Simulation summary

Formula	Space group	System	Functional	300 K electron mobility, perpendicular to the plane of strain [cm2/V·s]	300 K hole mobility μ_p, avg. over crystal directions [cm2/V·s]	in-plane averaged hole mobility μ_h (strained plane, T = 300 K) [cm2/V·s]	Hole mobility perpendicular to the strained plane at 300 K [cm2/V·s]
ScAlN2	P-4m2	+1% biaxial strain in the (001) plane	PBEsol on HSE06 bands + spin-orbit coupling	252.4	45.81	26.88	83.67